DFT results

When Mo deposition on an Mo(321) substrate by thermal ALD with sequential exposures to Mo(CO)₆ and then H₂O (doses: 10 Pa for 2 s then 100 Pa for 10 s, with 5 s purges) is calculated with a mean-field microkinetic model on RPBE//rev-vdW-DF2 (worse than guessing on published processes) (remark: this model missed its lab check; every site acts as a step edge in the model; the model has no sink for the precursor's carbon, so any that stays limits growth; saturation is unsure, as dense layers rebuild the surface; unlimited, CVD-like growth from an endless supply of gas, with solid Mo2C favoured), the net Mo loading per cycle at T = 300 °C is 3800 atoms/nm² and the net Mo loading per cycle at T = 400 °C is 11000 atoms/nm².